Computed values

## CsCl-type HgLi, +0.75% uniaxial strain along [110]
PBEsol results
frequency of the lowest Γ-point optical mode (negative values denote imaginary frequencies): 277.3 cm-1

## SSe2Sn4Te [Pm], on the lattice of Ge4SSe2Te
rev-vdW-DF2 results
density of states N(E) averaged over approximately EF ± 0.2 eV: 0.079 states/eV per atom

## Li2TaNbO6 [C2/c]
PW91 results
remark: doubtful: it includes the strain energy of another functional's geometry
ΔEf: -2.70 eV atom⁻¹

## O2Sn [P42/nmc]
PBE results
average electron effective mass: 0.14 m₀
measured: O2Sn (P42/mnm): electron mass 0.3 m_e (density-of-states)

## In3Li2PbSn2 [Pmmm]
PBE results
ΔEf: -0.14 eV atom⁻¹

## GdCu [Pm-3m]
PBE results
remark: without LO-TO splitting
highest Γ-point phonon frequency: 124 cm-1

## KNaI2 [R-3m], +3% biaxial strain in the (0001) plane
GW (G₀W₀@PBE) results
calculated smallest direct gap: 5.733 eV

## O8Si3Sn [P3], -1.5% biaxial strain in the (0001) plane
PBEsol results
directional harmonic mean hole mass ⟨1/mh*⟩⁻¹: 2.371 m₀
E_strain: 1.874 meV per atom
average in-plane stress (σxx + σyy)/2 (tensile > 0): -0.838 GPa

## HfIrSi4Ti2 [Pm]
MACE-MPA-0 (machine-learned potential) results
frequency of the lowest Γ-point optical mode (negative values denote imaginary frequencies): 44.76 cm-1

## NbO8ScSi2 [I-4m2], -2.4% biaxial strain in the (110) plane
LAK results
directional harmonic mean hole mass ⟨1/mh*⟩⁻¹: 2.419 m₀
E_strain: 14.51 meV per atom
average in-plane stress (σxx + σyy)/2 (tensile > 0): -9.023 GPa

## CsK [Pm-3m], -2% biaxial strain in the (001) plane
r²SCAN results
density: 1.455 g/cm^3
nearest-neighbor distance averaged over all atoms: 5.037 Å
shortest center-to-vertex distance in the Cs coordination polyhedron: 5.037 Å
distance from cesium to the furthest atom in its first coordination sphere: 5.037 Å
strain perpendicular to the (001) plane: 4.023 %

## Al3C5Ta3 [P63/mmc]
PET-MAD-S 1.6 (machine-learned potential) results
V/N: 11.2 Å³ per atom

## HfO4Ti [P-4m2]
PBEsol results
frequency of the lowest Γ-point optical mode (negative values denote imaginary frequencies): -135.0 cm-1
average high-frequency dielectric constant: 6.736
zero-frequency electronic refractive index (directional average): 2.595
extraordinary minus ordinary refractive index: -0.303
measured: HfO4Ti (orthorhombic, Pbcn): refractive index 2.08 (film, at 550 nm, as deposited, XPS Hf:Ti 0.48:0.52)

## Cl2HfP2Si [Pm], at 0.5 GPa
rev-vdW-DF2 results
V/N: 22.7 Å³ per atom

## B4CoFeMo4 [P4/m], +2% biaxial strain in the (110) plane, other dimensions held
PW91 results
density of states N(E) averaged over approximately EF ± 0.2 eV: 0.577 states/eV per atom
spin polarization around the Fermi energy: -15.06 %
largest on-site spin moment: 1.932 μ_B

## Al7As5P2 [R3m]
PET-MAD-S 1.6 (machine-learned potential) results
remark: without LO-TO splitting
highest Γ-point phonon frequency: 448 cm-1

## As2Nb3Sb2Ta [Cm]
MACE-MPA-0 (machine-learned potential) results
V/N: 19.5 Å³ per atom

## BiAsSe2Te, sheet, +2% biaxial strain in its plane
HSE03 results
remark: doubtful
ionization potential: 6.29 eV

## MnNiSb2 [P-3m1]
PBE results
remark: not the ground state
magnetic moment per atom: 0.72 μB/atom

## Hg2SSe [P3m1], on the lattice of Cd2SSe
PET-MAD-S 1.6 (machine-learned potential) results
frequency of the lowest Γ-point optical mode (negative values denote imaginary frequencies): 19.10 cm-1

## PtNi3Ge2Si2 [P4mm], -2% biaxial strain in the (001) plane
rVV10 results
calculated band-gap energy: 0.00 eV

## STeZn2 [P3m1]
PBEsol results
V/N: 23.4 Å³ per atom

## Co3Mn3Pt2 [P4mm], +2.4% uniaxial strain along [110]
PBE results
remark: not the ground state
density of states N(E) averaged over approximately EF ± 0.2 eV: 0.973 states/eV per atom
spin polarization around the Fermi energy: -38.47 %
largest on-site spin moment: 3.501 μ_B
E_strain: 3.951 meV per atom
uniaxial normal stress (compression negative): 3.201 GPa

## Al2As3GaIn3P3 [Cm], -3% uniaxial strain along [001]
PBE results
calculated band-gap energy: 0.77 eV